Calculated properties

crystal  space group  case  method  remark  net magnetic moment μ [μB per atom]
CoPt₂Ni₃  Cm, No. 8  (010)-oriented surface, 6.6 Å thin film  DFT (r2SCAN)  -  0.95
Sc₃FeC₄  Immm, No. 71  (100)-oriented surface, 5.0 Å thin film  HISS  -  0.46
La2Mn2CGe2  C2/m  (010) surface, 10.2 Å film  SOGGA  doubtful  0.31
Co₂Pt₂Ni₃  C2/m, No. 12  -  HSE12s  -  1.16
Ti₅Co₇  P-3m1, No. 164  (10-10)-oriented surface, 8.2 Å thin film  DFT-PBEsol  -  0.10
TiNbO₄  Pmma, No. 51  (100)-oriented surface, 5.8 Å thin film  N12  -  0.05
Mn₂CoO₆  C2/m, No. 12  ultrathin sheet, number of layers: 1  r2SCAN+D3(BJ)  not the ground state  0.78
FeIr₂Rh  Pmm2, No. 25  -  DFT (r2SCAN)  not the ground state  0.82